Q: What does r2SCAN+rVV10 give for COS(ads) on surface-fluorinated α-phase Al2O3(0001) with 15.3 bridging F per 100 Å² (coverage 0.73 per nm², intact)?
A: The nearest nonbonded approach of adsorbate O to surface F is 2.97 Å, the maximum change in C–O bond length upon adsorption is 0.000 Å and the maximum change in S–C bond length upon adsorption is 0.000 Å.